Computed values

r²SCAN+rVV10 gives BaNbO3 (100)/CdCN2 (01-12) a minimum atom–atom distance between film and substrate of 2.17 Å and an interface dipole potential step ΔV of -0.60 eV.

r²SCAN+rVV10 with HSE06 band edges gives the CuGaO2 (01-12)/MgAl2O4 (100) heterointerface a valence-band offset (CuGaO2 minus MgAl2O4) of 2.31 eV and a conduction-band offset (CuGaO2 minus MgAl2O4) of -2.52 eV.

r2SCAN meta-GGA gives Zr3Os on amorphous HfSiO4 (remark: a learned potential made the glass) a Φm,vac (separated metal slab) of 3.226 eV and an unrelaxed work of separation of 2.481 J m⁻².

r²SCAN+rVV10 with HSE06 band edges gives RhTe (10-10) on KMgF3 (110) (remark: this method failed a lab check: a barrier's change between two metals on one substrate) an electron Schottky barrier of 4.61 eV and a hole Schottky barrier of 5.19 eV.

r²SCAN+rVV10 with HSE06 band edges predicts that TaS2 (0001) on rhombohedral InSe (0001) (remark: this method failed a lab check: a barrier's change between two metals on one substrate) has an electron Schottky barrier of 1.16 eV and a hole Schottky barrier of -0.04 eV.

r²SCAN+rVV10 with HSE06 band edges gives TiAl3 (112) on monoclinic Al2O3 (100) (remark: this method failed a lab check: a barrier's change between two metals on one substrate) an electron Schottky barrier of 2.37 eV and a hole Schottky barrier of 4.27 eV.

r2SCAN meta-GGA predicts that β-Ga2O3 (100) contacted by MgY has an interface energy of -4.96 J m⁻².

r²SCAN+rVV10 with HSE06 band edges predicts that the PdSe (100)/rhombohedral InSe (0001) heterointerface has a valence-band offset (PdSe minus InSe) of 0.06 eV and a conduction-band offset (PdSe minus InSe) of -0.15 eV.